First-principles data

r2SCAN+rVV10 predicts that the band of the Sb-H stretch of SbH2 bonded to Si (2 modes per cell) at the reacting site after the step SbH3(g) → SbH2* + H* (at two bonded surface atoms (bare Si and bare Si)) on otherwise H-passivated (110) surface of Si (1.3 nm² cell) (remark: the product may have lower forms) has a ⟨d⟩ of the stretching bonds of 1.722 Å and a Cartesian force constant of the bonded pair projected onto the bond axis of 13.4 eV/Å².

DFT (PBEsol) predicts that the band of the O-H stretch of weakly hydrogen-bonded OH bonded to Si (one mode per cell) at the reacting site before the step O-H* + Si(nPr)Cl3 → O-Si(nPr)Cl2* + HCl on α-cristobalite SiO₂(101) with a single-silanol density of 4.9 nm⁻² (1.6 nm² cell) has a ⟨d⟩ of the stretching bonds of 0.985 Å.